First-principles data

According to DFT (LDA), BiTaTe4 (space group C2/m) has a mean density of states in a window of roughly ±0.2 eV centred on EF of 0.458 states/eV per atom. According to rMS-RPBEl, Ir₅CuAl₄ (space group P4/mmm, No. 123) (-1.5% (001) biaxial strain, out-of-plane dimension fixed) has a mean density of states in a window of roughly ±0.2 eV centred on EF of 0.282 states/eV per atom.